First-principles data

At the transition-state theory on r2SCAN-D4//PBE0-D3(BJ) level, the gas-phase reaction Nb(NEt2)5 → NbH(NEt2)4 + EtN=CHMe (remark: not checked against measurements) shows a log10 of the high-pressure rate constant in s⁻¹ (200 °C) of -2.1, a log10 of the high-pressure rate constant in s⁻¹ (300 °C) of 0.6 and a log10 of the high-pressure rate constant in s⁻¹ (400 °C) of 2.5.
At the transition-state theory with Eckart tunneling on ωB97M-V//ωB97X-D3(BJ) level, the gas-phase abstraction Co(tmeda)Cl2 + H → Co(tmeda)Cl + HCl (tmeda: tetramethylethylenediamine) (remark: not checked against measurements; in ωB97M-V at 300 °C it's limited by collisions, so only an upper bound; overstated, as the saddle lies below the reactants) shows a log10 of the reaction probability per collision (100 °C, high-pressure limit) of 0.0, a log10 of the reaction probability per collision (200 °C, high-pressure limit) of 0.0, a log10 of the reaction probability per collision (300 °C, high-pressure limit) of 0.0 and a log10 of the reaction probability per collision (400 °C, high-pressure limit) of 0.0.
At the harmonic transition-state theory on rev-vdW-DF2 level, the reaction CH2OH* → CH2* + OH* on Si-terminated NiSi2(111) (remark: this method missed its lab check on barriers) shows a log10 of the forward rate constant in s⁻¹ (200 °C) of 4.4, a log10 of the forward rate constant in s⁻¹ (300 °C) of 5.8, a log10 of the forward rate constant in s⁻¹ (400 °C) of 6.8 and a log10 of the backward rate constant in s⁻¹ (300 °C, per site at unit coverages) of -2.7.
At the PBE0-D3(BJ)//ωB97X-D3(BJ) level, the gas-phase electron-impact dissociative ionization SeBr(NH2) + e⁻ → NH2⁺ + SeBr + 2e⁻ (remark: not checked against measurements) shows a thermochemical threshold energy at 0 K of 13.60 eV.
At the harmonic transition-state theory on optB88-vdW//rev-vdW-DF2 level, the dissociation of adsorbed TiNI into adsorbed TiN and I on N/Ti-terminated TiN(100) (remark: the same calculation in rev-vdW-DF2 missed its lab check on barriers; no saddle was found on the path) shows a log10 of the forward rate constant in s⁻¹ (200 °C) of 2.3, a log10 of the forward rate constant in s⁻¹ (300 °C) of 4.2, a log10 of the forward rate constant in s⁻¹ (400 °C) of 5.6 and a log10 of the backward rate constant in s⁻¹ (300 °C, per site at unit coverages) of 12.5.
At the r2SCAN+rVV10 level, an MFM capacitor at V = 0 (film: Pca21 ZrO2 (001), both electrodes: Re (0001)) (8 cation planes thick, hcp Re strained to fit the film, abrupt single-domain model, polarization counted from cubic fluorite, planes counted from the interface that the polarization points away from) (remark: not checked against measurements; the electrode is strained by up to 6.0%) shows a density of states at the Fermi level in cation plane 7 of 0.0049 per eV per cation and a density of states at the Fermi level in cation plane 8 of 0.10 per eV per cation.
At the LAK on r2SCAN geometries level, an O atom (bonded to 3 In and 1 Zn; 3.51 Å from the defect) at an O vacancy holding one H (charge -1; as H on metal; the missing O was bonded to 1 In and 3 Zn; nearest metals Zn at 1.8 Å, Zn at 2.2 Å, In at 2.3 Å, Zn at 2.5 Å and Zn at 3.1 Å) in amorphous In-Zn oxide (In:Zn = 1:5) (remark: such values missed their lab check; a learned potential made the glass; it may ionize in a larger cell; metals trap two of the electrons, and in HSE06 such forms are almost never as stable as charge +1) shows a quadrupole coupling C_Q of ¹⁷O of 2.39 MHz.
At the HSE06 on r2SCAN+rVV10 geometries level, a vacuum-separated HfO2 (010) slab containing 6 cation planes and constructed from the non-centrosymmetric orthorhombic structure (space group Pca2_1) (bare slab, in-plane cell relaxed, areas taken before relaxation, polar axis [001]) (remark: not checked against measurements; the k-mesh can miss a band edge) shows an electron affinity (from the bulk band edge, mean of both faces) of 2.52 eV.